| Formula | Symmetry | Case | Method | Volume per atom [Å^3/atom] |
|---|---|---|---|---|
| In3AlAs2Sb2 | Cmm2 | +0.5% [010] uniaxial strain | GGA-PBEsol | 29.9 |
| CdHg3Te4 | I-42m | - | CHGNet 0.3.0 (machine-learned potential) | 36.9 |
| Au2MnGeS4 | I-4 | - | r²SCAN | 21.6 |
| BaCa3Ge8 | R32 | -1.5% [0001] uniaxial strain | r²SCAN | 24.5 |